Calculated properties

SrZnSSe [R3m]
functional: r2SCAN meta-GGA
mean electron mass: 0.19 m_e

YLuSc2O6 [P-3m1]
functional: HLE16
mean electron mass: 1.17 m_e

Pb2SnZnS4 [Pm], at 4 GPa
functional: r2SCAN meta-GGA
mean electron mass: 0.45 m_e

Li5PO [P4/mmm]
functional: HSE06 hybrid DFT
mean electron mass: 0.47 m_e

monoclinic strontium monoaluminate, (100) in-plane biaxial strain of -0.5%
functional: GGA-PBEsol
mean electron mass: 0.41 m_e

ordered CuI0.75Cl0.25 [P-43m], (001) in-plane biaxial strain of -1.5%
functional: GLLB-SC
mean electron mass: 0.21 m_e

NiTa2Cl12 [P-1]
functional: HSE06 hybrid DFT
remark: doubtful
mean electron mass: 2.43 m_e

HfSn3S7Se [R3m], (0001) in-plane biaxial strain of -1.6%
functional: GGA-PBEsol
mean electron mass: 0.39 m_e

Sr2CdPBi [P2_1/m]
functional: r2SCAN meta-GGA
mean electron mass: 0.08 m_e

Tl2PbBr4 [C2/m], -3.6% uniaxial strain along [100], other dimensions held
functional: mBEEF
mean electron mass: 0.34 m_e

ZnAl4As4S [R3m], -3.6% (0001) biaxial strain, out-of-plane dimension fixed
functional: GGA-PBEsol
mean electron mass: 0.32 m_e

Cd3WN4 [I-42m]
functional: r2SCAN meta-GGA
mean electron mass: 0.70 m_e

Al2GaTe3 [C2/m]
functional: r2SCAN+D3(BJ)
remark: doubtful
mean electron mass: 0.45 m_e

C6H22F4N2Sn [P-1]
functional: r2SCAN+D3(BJ)
mean electron mass: 0.81 m_e

CoSb2O6 (cobalt(II) antimonate) [P-31m]
functional: N12
remark: doubtful
mean electron mass: 6.87 m_e

B8AsP3Sb4 [C2]
functional: r2SCAN meta-GGA
mean electron mass: 0.28 m_e

CSe2 (carbon diselenide) [Pbcn]
functional: PBEsol+D3
remark: doubtful
mean electron mass: 1.41 m_e

HgGeS [Pmn21]
functional: r2SCAN meta-GGA
mean electron mass: 0.21 m_e

Cs4CdIn2Cl12 [R-3m], on the lattice of Cs4CdBi2Cl12
functional: rSCAN
mean electron mass: 0.40 m_e

Zn4Sn3SiP8 [C2], (001) in-plane biaxial strain of +1.2%
functional: r2SCAN meta-GGA
mean electron mass: 0.29 m_e

HgB2GeO6 [R-3], -2.25% (11-20) biaxial strain, out-of-plane dimension fixed
functional: GGA-PBEsol
mean electron mass: 0.49 m_e

C8H4Cr2S8P2 [Cmce]
functional: mBEEF
remark: doubtful
mean electron mass: 4.26 m_e

As2SO2 [C2], +3% biaxial strain in the (001) plane
functional: GLLB-SC
mean electron mass: 0.99 m_e

WInO4 [P-3m1], -3% biaxial strain in the (10-10) plane, other dimensions held
functional: r2SCAN meta-GGA
mean electron mass: 1.89 m_e